First-principles data

[r2SCAN+rVV10] Fm-3m TaN(100) on Pnma LaAsTe(101) (remark: this method failed a lab check: work of separation): interface separation energy = 1.12 J/m²
[r2SCAN+rVV10] Cr(110)–CaO(001) interface (remark: this method failed a lab check: a work of adhesion's change between two substrates): work of interfacial separation per unit area = 1.39 J/m², effective work of adhesion min(W_sep, 2γ_metal) = 1.39 J/m², contact angle = 124 degrees
[HSE06 + spin-orbit coupling] GaP/In0.1875Al0.4375Ga0.375P on GaP(001): CBO (In0.1875Al0.4375Ga0.375P relative to GaP) = -0.300 eV, VBO (GaP relative to In0.1875Al0.4375Ga0.375P) = 0.161 eV, calculated bandgap of GaP = 2.218 eV, calculated bandgap of In0.1875Al0.4375Ga0.375P = 2.079 eV
[HSE06 with r2SCAN's spin-orbit shift] bilayer with PtSTe on top of PtTeSe: calculated bandgap of PtTeSe = 1.131 eV, calculated bandgap of PtSTe = 1.230 eV
[r2SCAN+rVV10] rhombohedral Al4C3(0001)/orthorhombic Bi2TeO5(100): interface separation energy = 0.87 J/m², shortest film–substrate distance = 1.96 Å, interface dipole = 0.49 eV
[r2SCAN+rVV10] orthorhombic BiGaO3(010)/hexagonal K3P(10-10): interface separation energy = 1.16 J/m², shortest film–substrate distance = 2.54 Å, interface dipole = 0.60 eV
[r2SCAN with HSE06 band edges] crystalline TiW on amorphous ZrO2 with 4.5 O/nm² between them (remark: a learned potential made the glass; doubtful): barrier height ΦBp = 4.081 eV
[r2SCAN meta-GGA] film of ScH2 on Ge(111): energy per unit interface area = 0.50 J/m²
[r2SCAN+rVV10 with HSE06 band edges] trigonal Ge2Sb2Te5(0001) contacted by tetragonal MoSi2(101) (remark: this method failed a lab check: a barrier's change between two metals on one substrate): barrier height ΦBn = 0.08 eV, barrier height ΦBp = 0.25 eV
[r2SCAN+rVV10] P42/n Zr3Ge(110) on P63/mmc MoS2(0001): shortest film–substrate distance = 2.45 Å, interface dipole = -1.14 eV
[r2SCAN+rVV10] trigonal PtSe2(0001)/cubic RuAl(111): interface separation energy = 1.92 J/m², shortest film–substrate distance = 2.29 Å, Φ(PtSe2) − Φ(RuAl) = 0.24 eV
[r2SCAN+rVV10] hexagonal C(0001)/cubic GaSb(110): shortest film–substrate distance = 3.69 Å, interface dipole = -0.19 eV
[r2SCAN meta-GGA] a-SiO2 with a PbRu metal gate (remark: a learned potential made the glass): EWF = 4.069 eV, work function Φ of the detached electrode = 3.951 eV, unrelaxed interfacial separation energy per unit area = 0.082 J/m²
[r2SCAN+rVV10] tetragonal MoSi2(110)/InSe(0001) [P-6m2] (remark: this method failed a lab check: work of separation): interface separation energy = 0.60 J/m²
[r2SCAN+rVV10] monoclinic NbSe3(001)/rhombohedral BaTiO3(11-20) (remark: this method failed a lab check: work of separation): interface separation energy = 0.68 J/m²
[r2SCAN+rVV10] tetragonal TaNi2(001)/trigonal CaMg2N2(0001): shortest film–substrate distance = 2.03 Å, interface dipole = 2.98 eV
[r2SCAN meta-GGA] film of RuZn3 on Si(110): energy per unit interface area = 0.48 J/m²
[r2SCAN+rVV10] orthorhombic BaCu4S3(010)/tetragonal TmOI(001): interface separation energy = 0.29 J/m², shortest film–substrate distance = 3.75 Å, interface dipole = -0.44 eV
[r2SCAN+rVV10] Immm Sr2PdO3(001) on F-43m CdS(110): interface separation energy = 0.72 J/m², shortest film–substrate distance = 2.27 Å, interface dipole = -2.11 eV
[r2SCAN+rVV10] hexagonal WC(10-10)/cubic AgCl(100): shortest film–substrate distance = 2.11 Å, interface dipole = -0.29 eV
[r2SCAN meta-GGA] WIr on Ge(001): energy per unit interface area = 1.07 J/m²
[r2SCAN+rVV10 with HSE06 band edges] SiO2(110) [I-42d] grown on orthorhombic Si2CN4(100): VBO (SiO2 relative to Si2CN4) = -1.73 eV, CBO (SiO2 relative to Si2CN4) = 0.33 eV
[r2SCAN+rVV10 with HSE06 band edges] P21/c MoO2(010) on R-3c Al2O3(0001) (remark: this method failed a lab check: a barrier's change between two metals on one substrate): barrier height ΦBn = 6.60 eV, barrier height ΦBp = 1.59 eV
[r2SCAN meta-GGA] Sb substituting for Si at the PtSi(110)/Si(111) interface, 1.3×10¹⁴ cm⁻² (remark: an idealized interface; this method failed its lab check): substitutional impurity energy in the bulk of the silicon, referenced to the principal interfacial site = 1.10 eV, E(Si site, 6th atomic layer of Si) − E(main interface site) = 1.01 eV, solute energy relative to the main interface site (Si site, third atomic layer on the Si side) = 0.79 eV, energy with respect to the main interfacial site when replacing Si in the first atomic layer of silicon = 0.46 eV, energy of the Si-site substitutional defect in the first atomic layer on the PtSi side, relative to the primary interface site = 0.00 eV, E_rel (Si site, PtSi interior, main interface site = 0) = 1.55 eV